Calculated properties

r2SCAN+U run on cesium manganate (Cs2MnO4) in Cc finished: valence-band effective DOS at 300 K = 8.7e+20 cm⁻³, separation of the two highest valence bands in the VBM spin channel = 0.00 eV, energy offset to the valence-band maximum of the other spin channel = 1.47 eV
r2SCAN+rVV10 run on Rb3UPu3S8 in R-3m finished: valence-band effective DOS at 300 K = 1.3e+20 cm⁻³, separation of the two highest valence bands in the VBM spin channel = 0.00 eV, energy offset to the valence-band maximum of the other spin channel = 1.92 eV